formula  system  method  remark  thermochemical threshold at 0 K [eV]
gas-phase dissociative ionization e⁻ + chd → C6H7 (SMILES [CH]1C=CC=CC1) + H⁺ + 2 e⁻  parent molecule: 1,3-cyclohexadiene  B2GP-PLYP-D3(BJ)//ωB97X-D3(BJ)  this method's mean absolute error is over its lab check's limit; spin-contaminated  16.75
e + P(SH)3 → SH + P(SH)2+ + 2e (dissociative ionization, gas phase)  -  r²SCAN-D4//ωB97X-D3(BJ)  not checked against measurements  9.87
Pb(OH)2⁺ + OH⁻ channel in the electron-impact ion-pair dissociation of gas-phase Pb(OH)3  -  B2GP-PLYP-D3(BJ)//ωB97X-D3(BJ)  not checked against measurements  8.63
gas-phase dissociative ionization e⁻ + TiMeF → TiMe + F⁺ + 2 e⁻  -  r²SCAN-D4//ωB97X-D3(BJ)  not checked against measurements  23.92
F⁻ formation from gaseous AlF2Cl by electron-induced ion-pair dissociation, leaving AlFCl⁺  -  r²SCAN-D4//ωB97X-D3(BJ)  not checked against measurements  11.53
dissociative electron capture by gaseous BBrI2 to give BI2⁻ and atomic bromine  -  B2GP-PLYP-D3(BJ)//ωB97X-D3(BJ)  not checked against measurements  2.39
gas-phase dissociative electron attachment e⁻ + PtHMe3 → PtMe3 + H⁻  -  CCSD(T)//ωB97X-D3(BJ)  not checked against measurements  1.68
dissociative ionization of gaseous CF3NF2 into NF2CF2 + F⁺ + 2 e⁻ by electron impact  parent molecule: pentafluoromethylamine  CCSD(T)//ωB97X-D3(BJ)  -  22.73
gas-phase ion-pair formation e⁻ + TeMe(CF3) → Te(CF3)⁻ + CH3⁺ + e⁻  -  r²SCAN-D4//ωB97X-D3(BJ)  not checked against measurements  9.76
gas-phase Br⁺ formation via e⁻ + BaBr → Ba + Br⁺ + 2e⁻  -  ωB97M-V//ωB97X-D3(BJ)  not checked against measurements  15.57
gas-phase dissociative electron attachment e⁻ + AsCl2(OEt) → AsCl(OEt)⁻ + Cl  -  PBE0-D3(BJ)//ωB97X-D3(BJ)  not checked against measurements  2.14
gas-phase dissociative electron attachment e⁻ + InMe(NH3) → In(NH3)⁻ (as loosely held pieces) + CH3  -  B2GP-PLYP-D3(BJ)//ωB97X-D3(BJ)  not checked against measurements  2.12
the gas-phase dissociative ionization e⁻ + ZnEt(nPr) → Zn(nPr) + C2H5⁺ + 2 e⁻  -  CCSD(T)//ωB97X-D3(BJ)  not checked against measurements  11.01
gas-phase dissociative ionization e⁻ + AlMe2(NMe2) → AlMe2⁺ + NMe2 + 2 e⁻  -  PBE0-D3(BJ)//ωB97X-D3(BJ)  not checked against measurements  10.05
gas-phase dissociative ionization e⁻ + SiMe(NH2)3 → SiMe(NH2)2 + NH2⁺ + 2 e⁻  -  CCSD(T)//ωB97X-D3(BJ)  not checked against measurements  15.92
the gas-phase dissociative electron attachment e⁻ + nPrCHO → CH2CHO⁻ + C2H5  parent molecule: butanal  r²SCAN-D4//ωB97X-D3(BJ)  not checked against measurements  1.37